At the HSE06 hybrid DFT level, S_N at a two-Si-backed N dangling-bond site near the interface of Si₃N₄ with the polar faces of GaN (Si₃N₄/GaN interface #1 (Ga-polar, (0001)), 2.7 Å on the amorphous Si₃N₄ side) (remark: one site in one model; this method missed its lab check) shows an E_t − E_v (+2/0), GaN of 1.08 eV.
According to HSE06 hybrid DFT, an Al vacancy near the interface of pseudomorphic Al₀.₂₅Ga₀.₇₅N on GaN(0001) (6.1-Å depth in Al₀.₂₅Ga₀.₇₅N relative to interface 2, where Al₀.₂₅Ga₀.₇₅N meets the (0001̄) N-face of GaN, 4 bonds to N) (remark: one site in one model; the defect moves or rebonds away from this site; this method missed its lab check) has an E_t − E_v (+3/0), GaN of 0.83 eV, a (+3/0) charge transition level below the CBM of GaN of 2.38 eV, an E_t − E_v (+3/0), Al₀.₂₅Ga₀.₇₅N of 1.10 eV and a (+3/0) charge transition level below the CBM of Al₀.₂₅Ga₀.₇₅N of 2.61 eV.
At the HSE06 hybrid DFT level, interstitial H in the near-interface region of the Al₂SiO₅/GaN(0001) system (5.1 Å from interface 2 toward the GaN bulk, N-polar GaN(0001̄) in contact with Al₂SiO₅, +1 charge state bonded to 1 N, -1 charge state bonded to 3 Ga) (remark: one site in one model; this method missed its lab check) shows an E_t − E_v (+1/-1), GaN of 3.20 eV, a (+1/-1) charge transition level below the CBM of GaN of 0.01 eV, an E(+1/-1) − E_V, with E_V of amorphous Al₂SiO₅ of 4.15 eV and a conduction band minimum of amorphous Al₂SiO₅ minus the (+1/-1) charge transition level of 1.57 eV.
At the HSE06 hybrid DFT level, C on Ga's site with added H near the interface of Al2O3 on GaN(0001) (distance from interface 1 3.3 Å, within GaN, (0001) Ga-face in contact with Al₂O₃) (remark: one site in one model; a metastable level; the passivant doesn't stay bonded at the defect; includes a wider rearrangement of the stack; involves a charge at which the stack's own anions bond to each other; this method missed its lab check) shows an E_t − E_v (+4/+3), GaN of 1.68 eV.
According to HISS, an O vacancy with 2 N in place of 2 O beside it near the interface of SiO2 on the polar faces of GaN (SiO₂/GaN interface #1 (Ga-polar, (0001)), 0.7 Å on the amorphous SiO₂ side) (remark: one site in one model; one charge is only metastable; the defect moves or rebonds away from this site; includes a wider rearrangement of the stack; the same calculation in HSE06 missed its lab check) has an E_t − E_v (-1/-2), GaN of 4.50 eV.
According to TASK, interstitial H in the near-interface region of the HfO₂/GaN(0001) system (1.2 Å into the GaN from interface 1, the Ga face, (0001), of GaN against HfO2, bonded to 1 N at charge +1, bonded to 1 Ga + 1 Hf at charge -1) (remark: one site in one model; a metastable level in HSE06; includes a wider rearrangement of the stack; the H stays a proton, with its electrons on the stack's own atoms; its depth differs with its charge; the same calculation in HSE06 missed its lab check) has an E_t − E_v (0/-1), GaN of 0.50 eV.
At the TASK level, a near-interface H_i at the GaN(0001)/pseudomorphic Al₀.₅Ga₀.₅N interface (5.1 Å from interface 2 toward the GaN bulk, N-polar GaN(0001̄) in contact with Al₀.₅Ga₀.₅N, +1 charge state bonded to 1 N, -1 charge state bonded to 3 Ga) (remark: one site in one model; its depth differs with its charge; the same calculation in HSE06 missed its lab check) shows an E_t − E_v (+1/-1), GaN of 2.47 eV.